Computed values

1. hexacoordinate site on the (01$\bar{1}$2) face of GaF$_{3}$, reaction Ga(C2H5)* + 2 F* → Ga vacancy + GaF2(C2H5)(g) at a top Ga atom (originally bonded to 6 F), 2.01 nm² surface cell: rev-vdW-DF2//r2SCAN+rVV10 (remark: not checked against measurements; a state may be metastable) desorption energy of the etch product 3.52 eV
2. Ni(111) with an adatom, reaction Ni(PF3)4* → Ni(PF3)4(g) at the added Ni atom (originally bonded to 3 Ni), 1.30 nm² cell: rev-vdW-DF2//r2SCAN+rVV10 (remark: not checked against measurements; a state may be metastable) desorption energy of the etch product 0.45 eV
3. LaCl$_{3}$(10$\bar{1}$0) surface, reaction La(CH3COO)2* + Cl* → La vacancy + LaCl(CH3COO)2(g) at a top La atom (originally bonded to 8 Cl), 1.96 nm² surface cell: rev-vdW-DF2//r2SCAN+rVV10 (remark: not checked against measurements) desorption energy of the etch product 4.58 eV
4. fluorine-terminated m-ZrO$_{2}$($\bar{1}$11) with a F surface density of 18.0 nm⁻², reaction Zr(SCH3)2* + 2 F* → Zr vacancy + ZrF2(SCH3)2(g) at a top Zr atom (originally bonded to 6 F; already out on the surface, 6.4 Å from its lattice site), reconstructed surface, 1.33 nm² cell: r2SCAN+rVV10 (remark: not checked against measurements; a state may be metastable; includes a rearrangement of the surface; the surface has many rebuilt forms, and lower ones may exist; the surface is metastable, as it has a lower form) desorption energy of the etch product 3.53 eV
5. ScF3(100) at its sixfold site, reaction Sc(PMe3)2* + 3 F* → Sc vacancy + ScF3(PMe3)2(g) at a top Sc atom (originally bonded to 6 F), 1.62 nm² cell: RPBE//r2SCAN+rVV10 (remark: not checked against measurements; a state may be metastable; includes a rearrangement of the surface; the vacancy's form may be peculiar to r2SCAN+rVV10) desorption energy of the etch product 2.06 eV